tetragonal AgNi₂Ti₂ (P4/mbm), substitutional Ta on the Ti site, sublattice concentration 1/12 by DFT (PBEsol) → substitution energy 0.6 eV
AlN, substitutional Bi on the Al site, sublattice concentration 1/36 by PET-OMat-S (machine-learned potential) → substitution energy 7.0 eV
tetragonal AgPt₂Se₄ (I4₁/amd), substitutional Ir on the Pt site, sublattice concentration 1/8 by r2SCAN meta-GGA → substitution energy -0.4 eV
wurtzite BeO (P6₃mc), substitutional Zn on the Be site, sublattice concentration 1/36 by r2SCAN meta-GGA → substitution energy 3.8 eV
trigonal Al₂BPAs₂ (P3m1), substitutional Cd on the Al site (next to 3 As and 1 P), sublattice concentration 1/8 by HSE06 hybrid DFT (remark: doubtful: it includes the strain energy of another functional's geometry) → substitution energy 2.0 eV
orthorhombic AlInPSb (Pmc2₁), substitutional Sn on the Sb site, sublattice concentration 1/8 by r2SCAN meta-GGA (remark: doubtful) → substitution energy 0.9 eV
tetragonal In₃Pt₁₂Ta (P4/mmm), substitutional Zn on the In site (site 1 of 2), sublattice concentration 1/6 by HSE06 hybrid DFT → substitution energy 0.4 eV
orthorhombic PdZrSi (Pnma), substitutional Cd on the Pd site, sublattice concentration 1/8 by r2SCAN meta-GGA → substitution energy 2.3 eV
rhombohedral IrCa₄O₆ (R3̄c), substitutional Nb on the Ir site, sublattice concentration 1/4 by r2SCAN meta-GGA (remark: doubtful) → substitution energy -6.7 eV
w-BN (P6₃mc), substitutional Se on the B site, sublattice concentration 1/24 by r2SCAN-L (remark: doubtful: it includes the strain energy of another functional's geometry) → substitution energy 14.3 eV
orthorhombic NiPt₅As (Pmmm), substitutional P on the As site, sublattice concentration 1/4 by DFT (PBEsol) → substitution energy -0.7 eV
Cu3Au-type Pt₃V, substitutional Hf on the Pt site, sublattice concentration 1/24 by HSE06 hybrid DFT → substitution energy -1.5 eV
monoclinic TaGdO₄ (P2/c), substitutional Ge on the Ta site, sublattice concentration 1/4 by r2SCAN meta-GGA → substitution energy 7.1 eV
tetragonal Cu₃AuCa₂Ge₄ (P4̄m2), substitutional Pt on the Au site, sublattice concentration 1/4 by HSE06 hybrid DFT (remark: doubtful: it includes the strain energy of another functional's geometry) → substitution energy -1.1 eV
cubic Ni₄PtHf (F4̄3m), substitutional Co on the Pt site, sublattice concentration 1/4 by r2SCAN meta-GGA (remark: doubtful: the cells may be in different spin or electronic states, so their differences needn't come from the stated change) → substitution energy 1.1 eV
1T-TiSe2 (P-3m1), Ge substituting for Se, 1 in 18 by PET-MAD-S 1.6 (machine-learned potential) (remark: doubtful: it includes the strain energy of another functional's geometry) → substitution energy 3.1 eV